First-principles data

Within r2SCAN, LiGdP4O12 (C2/c) is found to have a hole mass (at 2° from the normal to the bc plane) of 18 m_e, a hole mass (at 2° from c) of 22 m_e and a hole mass (along b) of 33 m_e.

BiTiWO6 (C2) was studied in r²SCAN+U, where its hole mass (at 9° from the normal to the bc plane) equals 3.1 m_e, its hole mass (along b) equals 7.0 m_e and its hole mass (at 9° from c) equals 7.3 m_e.

Ca2N2S (C2/c) was studied in r2SCAN, where its hole mass (along b) equals 1.5 m_e, its hole mass (at 24° from [10−1]) equals 2.1 m_e and its hole mass (at 12° from [101]) equals 7.1 m_e.

Within r²SCAN+rVV10, (C2H6OS)(CH2Cl2) (P-1) is found to have a hole mass (at 20° from [1−10]) of 6.8 m_e, a hole mass (at 16° from c) of 13 m_e and a hole mass (at 5° from [110]) of 22 m_e.

CaIn2F6 (C2/c) was studied in r2SCAN, where its hole mass (at 6° from [101]) equals 1.7 m_e, its hole mass (along b) equals 2.4 m_e and its hole mass (at 12° from [10−1]) equals 6.6 m_e.

Within r2SCAN, Ca3SbN (P63/mmc) is found to have a hole mass (in the ab plane) of 0.56 m_e and a hole mass (along c) of 0.14 m_e.

Na2BrCl (R-3m) was studied in r2SCAN, where its hole mass (in the ab plane) equals 1.7 m_e.

Within r2SCAN, Na2CdPdF6 (P21/c) is found to have a hole mass (at 22° from [101]) of 8.7 m_e and a hole mass (along b) of 31 m_e.

Within r²SCAN+U, Sr3MnTi2O9 (P-3m1) is found to have a hole mass (in the ab plane) of 1.9 m_e and a hole mass (along c) of 1.9 m_e.

HgAl2TeSe3 (P1) was studied in r²SCAN+rVV10, where its hole mass (at 9° from [10−1]) equals 0.49 m_e, its hole mass (at 2° from the normal to the ac plane) equals 1.4 m_e and its hole mass (at 19° from [101]) equals 3.6 m_e.

MnSnTeO6 (P321) was studied in r²SCAN+U, where its hole mass (in the ab plane) equals 5.0 m_e and its hole mass (along c) equals 23 m_e.

Within r²SCAN+rVV10, ClF3 (Pnma) is found to have a hole mass (along a) of 3.5 m_e, a hole mass (along c) of 8.2 m_e and a hole mass (along b) of 10 m_e.

Within r²SCAN+U, AgMoF6 (P-1) is found to have a hole mass (at 12° from [10−1]) of 1.7 m_e, a hole mass (at 21° from [101]) of 3.1 m_e and a hole mass (at 3° from the normal to the ac plane) of 14 m_e.

Within r²SCAN+rVV10, Tl4Ta2Se11 (P-1) is found to have a hole mass (at 19° from [11−1]) of 1.2 m_e, a hole mass (at 16° from [1−10]) of 2.0 m_e and a hole mass (at 7° from [111]) of 5.3 m_e.

Tl3Mn2PaS6 (C2/m) was studied in r2SCAN, where its hole mass (at 5° from [101]) equals 1.0 m_e, its hole mass (along b) equals 1.4 m_e and its hole mass (at 5° from [10−1]) equals 6.5 m_e.

KLiWO4·H2O (Pbca) was studied in r2SCAN, where its hole mass (along b) equals 5.6 m_e, its hole mass (along a) equals 21 m_e and its hole mass (along c) equals 41 m_e.